Calculated properties

According to HSE06 on r²SCAN geometries, Re-doped InGaZnO₄ (R3m, 11.1% of In sites substituted, 1.4×10²¹ cm⁻³) (crystalline, separate Ga and Zn layers, periodic dopants (q = 0), undoped r2SCAN cell, w/o SOC) (remark: not checked against measurements) has a computed center of gravity of the majority-spin in-gap impurity band relative to the valence-band maximum of 1.05 eV, a computed in-gap impurity band minimum above the VBM (majority spin) of 0.89 eV, a computed energy from the top of the valence band to the top of the majority-spin impurity band within the bandgap of 1.14 eV, an occupation of the spin-up (majority) impurity band in the bandgap of 100 %, a Re contribution to the majority-spin impurity band in the band gap of 65 % and a weight of the majority-spin in-gap impurity band on the neighbors of Re of 19 %.
At the TASK on r²SCAN geometries level, Nb-doped InGaZnO₄ (R3m, 6.25% of In sites, 7.7×10²⁰ cm⁻³) (Ga and Zn each in their own layers, supercell of neutral dopants, lattice constants from undoped r2SCAN, 3m dopant site, SOC not included) (remark: not checked against measurements; another form is close in energy, and other methods may prefer it; dopant states pin the Fermi level, so the carrier count is an estimate) shows a computed center of gravity of the majority-spin in-gap impurity band relative to the valence-band maximum of 2.60 eV, a computed in-gap impurity band minimum above the VBM (majority spin) of 2.52 eV, a computed energy from the top of the valence band to the top of the majority-spin impurity band within the bandgap of 2.61 eV, an occupation of the spin-up (majority) impurity band in the bandgap of 100 %, a Nb contribution to the majority-spin impurity band in the band gap of 77 % and a weight of the majority-spin in-gap impurity band on the neighbors of Nb of 9 %.
At the LAK on r²SCAN+rVV10 geometries level, γ-InSe (R3m) with Ge on 6.25% of the In sites (1.1×10²¹ cm⁻³) (bulk layered crystal, periodic array of neutral dopants, site beside 3 Se and 1 In (in its layer's upper half, along z), at the undoped r2SCAN+rVV10 lattice, site symmetry 3m, no spin-orbit coupling) (remark: not checked against measurements; another form is close in energy, and other methods may prefer it; its carriers are neither clearly free nor bound) shows a computed center of gravity of the majority-spin in-gap impurity band relative to the valence-band maximum of 0.96 eV, a computed in-gap impurity band minimum above the VBM (majority spin) of 0.27 eV, a computed energy from the top of the valence band to the top of the majority-spin impurity band within the bandgap of 1.27 eV, an occupation of the spin-up (majority) impurity band in the bandgap of 79 %, a Ge contribution to the majority-spin impurity band in the band gap of 25 % and a weight of the majority-spin in-gap impurity band on the neighbors of Ge of 53 %.
At the LAK on r²SCAN geometries level, Pb-doped InGaZnO₄ (R3m, 11.1% of In sites substituted, 1.4×10²¹ cm⁻³) (crystalline, separate Ga and Zn layers, periodic dopants (q = 0), undoped r2SCAN cell, w/o SOC) (remark: not checked against measurements; its carriers are neither clearly free nor bound) shows a computed center of gravity of the majority-spin in-gap impurity band relative to the valence-band maximum of 1.39 eV, a computed in-gap impurity band minimum above the VBM (majority spin) of 1.02 eV, a computed energy from the top of the valence band to the top of the majority-spin impurity band within the bandgap of 1.47 eV, an occupation of the spin-up (majority) impurity band in the bandgap of 97 %, a Pb contribution to the majority-spin impurity band in the band gap of 34 % and a weight of the majority-spin in-gap impurity band on the neighbors of Pb of 51 %.
At the r²SCAN on r²SCAN+rVV10 geometries level, γ-InSe (R3m) with Sn on 2% of the In sites (3.4×10²⁰ cm⁻³) (bulk layered crystal, periodic array of neutral dopants, site beside 3 Se and 1 In (in its layer's upper half, along z), at the undoped r2SCAN+rVV10 lattice, site symmetry m, no spin-orbit coupling) (remark: not checked against measurements; another form is close in energy, and other methods may prefer it; its carriers are neither clearly free nor bound) shows a computed center of gravity of the majority-spin in-gap impurity band relative to the valence-band maximum of 0.76 eV, a computed in-gap impurity band minimum above the VBM (majority spin) of 0.57 eV, a computed energy from the top of the valence band to the top of the majority-spin impurity band within the bandgap of 0.79 eV, an occupation of the spin-up (majority) impurity band in the bandgap of 100 %, a Sn contribution to the majority-spin impurity band in the band gap of 19 % and a weight of the majority-spin in-gap impurity band on the neighbors of Sn of 47 %.